Computed values

At the DFT (PBEsol) level, orthorhombic CoNiSi₂ [Pmm2, No. 25] (3/3 SL) shows an avg. distance from Co to its 10 NNs of 2.469 Å.